Simulation summary

At the r2SCAN+rVV10 level, butylsilane adsorbed on amorphous Si3N4 with 4.3×10¹⁴ cm⁻² NH2 and 4.3×10¹⁴ cm⁻² NH (in-plane cell area 1.16 nm²) (remark: one patch of a glass that a learned potential made; the slab has a lower form) shows an adsorption-induced dipole moment per cell, positive if its positive end points away from the surface of -0.09 e Å, a zero-point energy correction to the adsorption energy of 0.03 eV and an entropy of adsorption in the harmonic approximation at 250 °C and 1 bar of -176 J/(mol K).

At the r2SCAN+rVV10 level, butanethiol adsorbed on TiN(111), with a full layer of NH in the places of the next N (0.93 nm² cell) shows an adsorption-induced dipole moment per cell, positive if its positive end points away from the surface of -0.15 e Å, a change in work function upon adsorption of 0.28 eV, a zero-point energy correction to the adsorption energy of 0.03 eV and an entropy of adsorption in the harmonic approximation at 250 °C and 1 bar of -172 J/(mol K).

According to r2SCAN+rVV10, methoxo(methyl)bis(methylcyclopentadienyl)hafnium adsorbed on amorphous SiO2 slab bearing 4.1 surface Si-CH3 groups per nm² (in-plane cell area 1.45 nm²) (remark: one patch of a glass that a learned potential made; the slab may have a lower form) has an adsorption-induced dipole moment per cell, positive if its positive end points away from the surface of -0.29 e Å, a zero-point energy correction to the adsorption energy of 0.02 eV and an entropy of adsorption in the harmonic approximation at 250 °C and 1 bar of -201 J/(mol K).

According to r2SCAN+rVV10, SiH4 adsorbed on amorphous Al2O3 with 7.2 OH per 100 Å² of surface (in-plane cell area 1.11 nm²) (remark: includes a surface proton's move; one patch of a glass that a learned potential made; the slab has a lower form) has an adsorption-induced dipole moment per cell, positive if its positive end points away from the surface of -0.01 e Å, a zero-point energy correction to the adsorption energy of 0.07 eV and an entropy of adsorption in the harmonic approximation at 250 °C and 1 bar of -121 J/(mol K).

At the r2SCAN+rVV10 level, trihydrido(trimethylamine)aluminium adsorbed on bare Cu(111) surface (in-plane cell area 0.88 nm²) shows an adsorption-induced dipole moment per cell, positive if its positive end points away from the surface of 0.94 e Å, a change in work function upon adsorption of -1.93 eV, a zero-point energy correction to the adsorption energy of 0.01 eV and an entropy of adsorption in the harmonic approximation at 250 °C and 1 bar of -170 J/(mol K).

At the r2SCAN+rVV10 level, H2 adsorbed on bare Co(0001) surface (in-plane cell area 0.84 nm²) shows an adsorption-induced dipole moment per cell, positive if its positive end points away from the surface of 0.15 e Å, a change in work function upon adsorption of -0.30 eV, a zero-point energy correction to the adsorption energy of 0.08 eV and an entropy of adsorption in the harmonic approximation at 250 °C and 1 bar of -98 J/(mol K).

At the r2SCAN+rVV10 level, butylsilane adsorbed on bare W(110) surface (in-plane cell area 1.13 nm²) shows an adsorption-induced dipole moment per cell, positive if its positive end points away from the surface of 0.47 e Å, a change in work function upon adsorption of -0.75 eV, a zero-point energy correction to the adsorption energy of -0.07 eV and an entropy of adsorption in the harmonic approximation at 250 °C and 1 bar of -201 J/(mol K).

According to r2SCAN+rVV10, acetylacetone (enol) adsorbed on amorphous HfO2 with 6.7 OH per 100 Å² of surface (in-plane cell area 1.19 nm²) (remark: one patch of a glass that a learned potential made) has an adsorption-induced dipole moment per cell, positive if its positive end points away from the surface of 0.30 e Å, a zero-point energy correction to the adsorption energy of 0.06 eV and an entropy of adsorption in the harmonic approximation at 250 °C and 1 bar of -189 J/(mol K).

At the r2SCAN+rVV10 level, (ethylcyclopentadienyl)(pyrrolyl)ruthenium adsorbed on bare Ru(0001) surface (in-plane cell area 1.01 nm²) (remark: crowded by its periodic images; the adsorbed molecule has a nearly broken bond) shows an adsorption-induced dipole moment per cell, positive if its positive end points away from the surface of 0.89 e Å, a change in work function upon adsorption of -1.63 eV, a zero-point energy correction to the adsorption energy of -0.09 eV and an entropy of adsorption in the harmonic approximation at 250 °C and 1 bar of -205 J/(mol K).

According to r2SCAN+rVV10, butanal adsorbed on AlN(0001) with 75% of the surface Al atoms bearing NH2 and 25% bearing NH3 (in-plane cell area 1.00 nm²) (remark: a lower, reacted state exists; the polar slab has an unscreened field) has an adsorption-induced dipole moment per cell, positive if its positive end points away from the surface of -0.03 e Å, a zero-point energy correction to the adsorption energy of 0.02 eV and an entropy of adsorption in the harmonic approximation at 250 °C and 1 bar of -158 J/(mol K).

At the r2SCAN+rVV10 level, BCl3 adsorbed on clean Si0.5Ge0.5(100)-p(2×2) with buckled dimers (in-plane cell area 1.22 nm²) (remark: one random arrangement of the alloy) shows an adsorption-induced dipole moment per cell, positive if its positive end points away from the surface of 0.02 e Å, a zero-point energy correction to the adsorption energy of 0.00 eV and an entropy of adsorption in the harmonic approximation at 250 °C and 1 bar of -139 J/(mol K).

According to r2SCAN+rVV10, (dimethylamino)trimethylsilane adsorbed on silicon (100) surface, 2×1 dimer reconstruction, with one chlorine atom on each dimer atom (in-plane cell area 1.18 nm²) has an adsorption-induced dipole moment per cell, positive if its positive end points away from the surface of 0.12 e Å, a zero-point energy correction to the adsorption energy of 0.02 eV and an entropy of adsorption in the harmonic approximation at 250 °C and 1 bar of -168 J/(mol K).

At the r2SCAN+rVV10 level, H2 adsorbed on Cu2O(100) with 5.6 bridging OH per nm² (a model of copper's native oxide), carrying the product of O-H* + RuO4 → O-RuO3(OH)* (in-plane cell area 1.43 nm²) (remark: the precursor's own reaction is doubtful) shows an adsorption-induced dipole moment per cell, positive if its positive end points away from the surface of 0.00 e Å, a zero-point energy correction to the adsorption energy of 0.06 eV and an entropy of adsorption in the harmonic approximation at 250 °C and 1 bar of -77 J/(mol K).

At the r2SCAN+rVV10 level, (cyclopentadienyl)indium adsorbed on bare Mo(110) surface (in-plane cell area 1.12 nm²) (remark: the adsorbed molecule has a nearly broken bond) shows an adsorption-induced dipole moment per cell, positive if its positive end points away from the surface of 0.47 e Å, a change in work function upon adsorption of -0.81 eV, a zero-point energy correction to the adsorption energy of -0.09 eV and an entropy of adsorption in the harmonic approximation at 250 °C and 1 bar of -175 J/(mol K).

At the r2SCAN+rVV10 level, H2 adsorbed on a full inhibitor layer of butanal (bound by butanal + H* → C4H9O*; 3.0 per nm²) on hydroxylated m-ZrO2(-111) with 4.5 bridging OH/nm² (in-plane cell area 1.33 nm²) (remark: the reference surface relaxed to a lower form) shows an adsorption-induced dipole moment per cell, positive if its positive end points away from the surface of 0.01 e Å, a zero-point energy correction to the adsorption energy of 0.07 eV and an entropy of adsorption in the harmonic approximation at 250 °C and 1 bar of -85 J/(mol K).

At the r2SCAN+rVV10 level, acetylacetone (enol) adsorbed on amorphous Ta2O5 with 4.7 OH per nm² (1.27 nm² cell) (remark: one patch of a glass that a learned potential made; the slab has a lower form) shows an adsorption-induced dipole moment per cell, positive if its positive end points away from the surface of 0.07 e Å, a zero-point energy correction to the adsorption energy of 0.07 eV and an entropy of adsorption in the harmonic approximation at 250 °C and 1 bar of -208 J/(mol K).